EuH$_{2}$(100) slab (space group Pnma, No. 62)
functional: RPBE
adsorption energy of H by RPBE: -0.15 eV